Computed values

We ran HSE06 on the strontium zirconium titanium oxide Sr3ZrTi2O9 [C2/m] and found that its magnetic moment is 0.00 μB/atom. We ran r²SCAN on intermetallic Tb6CoBi2 [P-62m] (remark: 4f moments left out) and found that its magnetic moment is 0.37 μB/atom. We ran HSEsol on CuAu-ordered Ga0.5Al0.5As and found that its magnetic moment is 0.00 μB/atom. When In3AsSe3 [Cm] is calculated with r2SCAN+rVV10, the magnetic moment is 0.00 μB/atom. We ran r2SCAN+rVV10 on the strontium calcium antimonide SrCaSb [I4/mmm] and found that its magnetic moment is 0.00 μB/atom. When intermetallic YZnSn [P63/mmc] is calculated with r2SCAN+rVV10, the magnetic moment is 0.00 μB/atom. When Eu4As2O [I4/mmm] is calculated with r²SCAN, the magnetic moment is 4.00 μB/atom. When VIn15Sb8P8 [C2] is calculated with r2SCAN+rVV10, the magnetic moment is 0.00 μB/atom. We ran r2SCANh on the bismuth rhodium telluride BiRhTe [P213] and found that its magnetic moment is 0.00 μB/atom. When the thallium silver aluminum telluride TlAg2AlTe4 [I-4] is calculated with r2SCAN+rVV10, the magnetic moment is 0.00 μB/atom. We ran r²SCAN on Ga2GeO5 [Pnnm] and found that its magnetic moment is 0.00 μB/atom. When intermetallic LaAu4Zn2 [I4/mmm] is calculated with r²SCAN, the magnetic moment is 0.00 μB/atom. We ran r²SCAN on KAg2 [P63/mmc] and found that its magnetic moment is 0.00 μB/atom. When the strontium yttrium copper telluride SrYCuTe3 [Cmcm] is calculated with HSE06, the magnetic moment is 0.00 μB/atom. When Ba16O15Cl [Im-3m] is calculated with r2SCAN0, the magnetic moment is 0.00 μB/atom. We ran r²SCAN on Ho3Cu3Sb4 [I-43d] (remark: 4f moments left out) and found that its magnetic moment is 0.00 μB/atom.